Within r2SCAN+rVV10 shifted to the HSE06 gap, PdBaCl5 in Immm is found to have an optical absorption edge at 10 μm⁻¹ (direct transitions only) of 1.12 eV and a η_max of an ideal 0.5 μm thick solar cell (direct transitions only) of 31.4 %. Fe2K9S7 in P213 was studied in r2SCAN+rVV10 shifted to the HSE06 gap, where its optical absorption edge at 10 μm⁻¹ (direct transitions only) equals 3.87 eV, its direct-transition absorption coefficient α(589 nm) equals 0.00 per μm and its η_max of an ideal 0.5 μm thick solar cell (direct transitions only) equals 3.3 %. Within r2SCAN+rVV10 shifted to the HSE06 gap, LaLiFr2Br6 in Fm-3m is found to have an optical absorption edge at 10 μm⁻¹ (direct transitions only) of 5.54 eV, a direct-transition absorption coefficient α(589 nm) of 0.00 per μm and a η_max of an ideal 0.5 μm thick solar cell (direct transitions only) of 0.0 %. Within r2SCAN+rVV10 shifted to the HSE06 gap, SnSr3Te4 in P4/mmm is found to have an optical absorption edge at 10 μm⁻¹ (direct transitions only) of 1.47 eV, a direct-transition absorption coefficient α(589 nm) of 42 per μm and a η_max of an ideal 0.5 μm thick solar cell (direct transitions only) of 32.4 %.